First-principles data

vdW-DF2 run on GaInZn3Se6 in R3 finished: calculated direct gap E_g,dir = 0.979 eV
r2SCAN run on ordered Cu4Sn0.5Ge0.5 in P422, uniaxially strained by +0.5% along [110] finished: cell volume per atom = 14.1 Å^3/atom
mBEEF run on AlCu3Mn4 in Immm finished: calculated bandgap energy = 0.00 eV
HSE06 run on SnZnCdSe4 in I-4 finished: calculated bandgap energy = 1.85 eV
r2SCAN run on Mg2VO3 in Immm, -2% uniaxial strain along [010] finished: conduction-band effective mass = 0.41 m_e
MACE-MPA-0 (machine-learned potential) run on CoCu2I4 in Fmm2 finished: compression modulus = 17 GPa
r2SCAN run on Zn2Hg3Mg2Te7 in R3m, under biaxial strain of -1.5% in the (10-10) plane finished: strain perpendicular to the (10-10) plane = 1.457 %
rigid-ion Morse (force field) run on TiMgSi2O7 in C2 finished: lowest optical-branch frequency at the BZ center (negative for an imaginary mode) = 29.21 cm-1
r2SCAN run on GaHg2CsTe4 in I222 finished: Hill-averaged shear modulus G_H = 7.17 GPa, Young's modulus E in the Hill approximation = 18.09 GPa, ν (Hill average) = 0.262, longitudinal sound speed in the polycrystalline material = 1.962 km/s, transverse wave speed c_T in a polycrystalline solid = 1.114 km/s
PBEsol run on CdErCsSe3 in Cmcm finished: cell volume per atom = 30.5 Å^3/atom
r2SCAN-L run on TaNbVN3 in P3m1, +1.5% biaxial strain in the (0001) plane, other dimensions held finished: calculated bandgap energy = 0.00 eV
rev-vdW-DF2 run on InSbSSe2 in P3m1 finished: cell volume per atom = 25.6 Å^3/atom